* amorphous In-Ga-Zn-O (In:Ga:Zn = 2:3:1), O atom (bonded to 1 In and 2 Ga; 3.95 Å from the defect) at an O vacancy holding one H (charge -1; as H on metal; the missing O was bonded to 2 In and 2 Ga; nearest metals In at 1.6 Å, In at 2.1 Å, Ga at 2.2 Å, Ga at 2.3 Å and Zn at 3.4 Å): LAK on r2SCAN geometries (remark: such values missed their lab check; a learned potential made the glass; metals trap two of the electrons, and in HSE06 such forms are almost never as stable as charge +1) ¹⁷O C_Q 5.52 MHz
* amorphous In-Ga-Zn oxide (In:Ga:Zn = 3:2:1), O atom (bonded to 3 In and 1 Ga; 3.18 Å from the defect) at an O vacancy (charge 0; the missing O was bonded to 1 In, 1 Ga and 2 Zn; nearest metals In at 1.7 Å, Zn at 1.9 Å, Zn at 2.2 Å, Ga at 2.6 Å and In at 3.6 Å): DFT-r2SCAN (remark: such values missed their lab check; a learned potential made the glass; includes a lasting rearrangement of the glass) ¹⁷O C_Q 3.01 MHz, asymmetry parameter of the nuclear quadrupole interaction 0.65